| Compound | Symmetry | System | Method | Remark | Result | experiment |
|---|---|---|---|---|---|---|
| Ni2Pt2GeSi3 | No. 6 | - | DFT (PBE) | - | density of states within about 0.2 eV of the Fermi level 0.353 states/eV per atom | - |
| Heusler SnAg2Li | - | - | SCAN | - | density of states within about 0.2 eV of the Fermi level 0.225 states/eV per atom; mean Fermi velocity 12.34 10⁵ m/s | - |
| ordered Nb0.5Ta0.5B | No. 123 | on the lattice of NbTaC2 | DFT (PBE) | - | density of states within about 0.2 eV of the Fermi level 0.192 states/eV per atom; mean Fermi velocity 5.812 10⁵ m/s; shear modulus (Hill average) 199.9 GPa; Young's modulus (Hill average) 501.1 GPa; elastic constant C11 583.7 GPa; elastic constant C12 299.0 GPa | - |
| TaTiSi2 | No. 187 | -3.6% biaxial strain in the (010) plane | DFT-LDA | - | density of states within about 0.2 eV of the Fermi level 0.582 states/eV per atom; mean Fermi velocity 5.001 10⁵ m/s | - |
| LaLi3 | No. 225 | - | r2SCAN meta-GGA | - | density of states within about 0.2 eV of the Fermi level 1.118 states/eV per atom; mean Fermi velocity 2.326 10⁵ m/s | - |
| B2 FeCo | - | - | r2SCAN meta-GGA | - | density of states within about 0.2 eV of the Fermi level 0.354 states/eV per atom; mean Fermi velocity 6.521 10⁵ m/s; spin polarisation near the Fermi level -29.31 %; largest spin moment on one atom 3.034 μB | ordered moment = 2.9 μB (for Fe, ordered alloy, neutron diffraction and magnetometer) |
| TaSr2O2S2 | No. 44 | - | vdW-DF-C09 | - | density of states within about 0.2 eV of the Fermi level 0.375 states/eV per atom | - |
| zinc-blende chromium phosphide | - | - | r2SCAN meta-GGA | - | density of states within about 0.2 eV of the Fermi level 0.345 states/eV per atom; mean Fermi velocity 6.271 10⁵ m/s; spin polarisation near the Fermi level 92.36 %; largest spin moment on one atom 2.857 μB | - |
| CrMoC2 | No. 164 | - | r2SCAN meta-GGA | - | density of states within about 0.2 eV of the Fermi level 0.433 states/eV per atom; mean Fermi velocity 3.009 10⁵ m/s | - |
| TiCsICl2 | No. 123 | -2.25% uniaxial strain along [100] | revPBE | - | density of states within about 0.2 eV of the Fermi level 0.793 states/eV per atom; spin polarisation near the Fermi level 100 %; largest spin moment on one atom 1.821 μB; energy relative to the unstrained cell 0.849 meV/atom; uniaxial stress, positive in tension -0.512 GPa | - |
| Au2YP2 | No. 139 | on the lattice of YNi2P2 | DFT (PBEsol) | - | density of states within about 0.2 eV of the Fermi level 0.340 states/eV per atom | - |
| VTiHfN3 | No. 107 | +0.5% biaxial strain in the (001) plane | optB88-vdW | - | density of states within about 0.2 eV of the Fermi level 0.525 states/eV per atom | - |
| TiPbGe2 | No. 25 | on the lattice of PbSiGe2 | DFT (PBEsol) | - | density of states within about 0.2 eV of the Fermi level 0.637 states/eV per atom; mean Fermi velocity 2.555 10⁵ m/s | - |
| ordered Ti0.5Zr0.5N | No. 123 | - | rev-vdW-DF2 | - | density of states within about 0.2 eV of the Fermi level 0.415 states/eV per atom; mean Fermi velocity 7.308 10⁵ m/s | - |
| tungsten mononitride | No. 12 | - | DFT (PBE) | - | density of states within about 0.2 eV of the Fermi level 0.198 states/eV per atom; mean Fermi velocity 6.180 10⁵ m/s | - |
| copper gallium oxide | No. 107 | at 4 GPa | DFT-LDA | doubtful: the average over energy may be far from the value at the Fermi level itself, and can even change the other way | density of states within about 0.2 eV of the Fermi level 0.425 states/eV per atom | - |